Calculated properties

α-cristobalite SiO2(101) surface with 4.9 single silanol groups per nm², Hf atom (in Br3Hf; bonded to 3 Br, and to 2 O of the surface) of the adsorbed product of the step O-H* + HfBr4 → O-HfBr3* + HBr, surface concentration Γ = 0.61 nm⁻² / r2SCAN+rVV10 (remark: the product may have lower forms) / distance from Hf to its nearest bonded Br neighbour 2.48 Å / largest bond length d(Hf–Br) 2.54 Å / shortest Hf(adsorbate)–O(surface) bond length 1.92 Å / distance from Hf to the farthest surface O atom bonded to it 2.34 Å / height above the topmost non-hydrogen atom of the adsorbate-free surface 1.2 Å